At the GGA-PBEsol level, Ag3Ni2F7 (space group I4/mmm) (at 16 GPa) shows a magnetization M of 0.33 μB/atom.
At the GGA-PBEsol level, Ga4C3 (space group R-3m) (remark: doubtful: the gap is so narrow that the bands may be inverted) shows an electron effective mass m* of 0.21 m0.
At the r²SCAN level, ZrTi5C4 (space group P3m1) shows a mean density of states in a window of roughly ±0.2 eV centred on E_F of 0.295 states/eV per atom.
According to rev-vdW-DF2, MoTi4N5 (space group I4/mmm) has a mean density of states in a window of roughly ±0.2 eV centred on E_F of 0.440 states/eV per atom.
At the r²SCAN+rVV10 level, Ca3Ag2Sn2P4 (space group P-3m1) shows a heat of formation of -0.69 eV atom⁻¹.
According to DFT-LDA, KSbSeTe (space group R3m) (remark: doubtful) has a reciprocal of the direction-averaged inverse hole effective mass of 1.114 m0.
According to PET-OMat-S (machine-learned potential), HfTa3Nb4 (space group I4_1/amd) has a heat of formation of 0.04 eV atom⁻¹.
Measurements on BaO (Fm-3m) find a band gap of 4.2 eV (single crystal). At the HSE level, B2 barium monoxide shows a theoretical bandgap of 3.20 eV.
At the GGA-PBEsol level, Pb2TiSnO6 (space group P4/mmm) shows a reciprocal of the direction-averaged inverse hole effective mass of 0.469 m0.
According to PET-OMat-S (machine-learned potential), Sr2TaNO3 (space group Immm) has a mean atomic volume of 15.0 Å³/atom.
According to HSE, WRhPtPd (space group P4mm) has a mean atomic volume of 14.8 Å³/atom.
At the GGA-PBEsol level, Mn4Fe4Ni (space group I4/mmm) shows a mean atomic volume of 10.6 Å³/atom.
At the PBEsol+D3(BJ) level, C4O2Se4 (space group P2_1/c) (+0.75% biaxial strain in the (010) plane) shows a reciprocal of the direction-averaged inverse hole effective mass of 4.195 m0.
According to DFT-LDA, Sc5AgAu4 (space group P4/mmm) (remark: doubtful: it includes the strain energy of another functional's geometry) has a heat of formation of -0.75 eV atom⁻¹.
At the HSE level, Rb2ScSbSe4 (space group P2/m) shows a theoretical bandgap of 1.84 eV.
According to HSE, Cs2OsCl2Br4 (space group I4/mmm) has a magnetization M of 0.22 μB/atom.